DFT results

| crystal | symmetry | case | method | remark | theoretical band gap [eV] | measured |
|---|---|---|---|---|---|---|
| Sc2Fe2CSn2 | C2/m | spins alternating (010) planes | DFT (PBEsol) | - | 0.00 | - |
| In$_{3}$S$_{4}$ (indium sulfide) | P$\bar{4}$3m | - | r2SCAN meta-GGA | - | 0.00 | - |
| lead(II) carbonate | Pmmn | - | HSE06 hybrid DFT | - | 4.86 | PbCO3 (Pnma): band gap = 4.4 eV |
| MnTi2Se4 | C2/m | spins up-up-down | WC | - | 0.00 | - |
| Ru-Cu-Al compound RuCuAl$_{2}$ | P4/mmm | - | r2SCAN meta-GGA | - | 0.00 | - |
| LaBiAl$_{2}$O$_{6}$ (lanthanum bismuth aluminum oxide) | P4/mmm | - | r2SCAN meta-GGA | - | 3.49 | - |
| La$_{2}$PdCuO$_{6}$ (lanthanum palladium copper oxide) | R$\bar{3}$ | under biaxial strain of +3% in the (0001) plane | r2SCAN+rVV10 | - | 0.00 | - |
| CSi$_{5}$ | C222 | (010) biaxial strain, ε$_{∥}$ = +4.5%, ε$_{⊥}$ = 0 | DFT-LDA | doubtful: the gap is so narrow that the bands may be crossed or inverted | 0.05 | - |
| ZrMo$_{2}$Se$_{4}$Te$_{2}$ | Cm | under biaxial strain of -1.5% in the (010) plane | HISS+SOC | - | 0.44 | - |
| La$_{3}$Ag$_{2}$NiGa$_{2}$Sn | Amm2 | - | DFT-LDA | - | 0.00 | - |
| zirconium triselenide | - | sheet, +4.8% equibiaxial in-plane strain | DFT (PBEsol) | - | 0.77 | - |
| C$_{2}$H$_{4}$FNS | P$\bar{1}$ | - | PBE0 | - | 4.60 | - |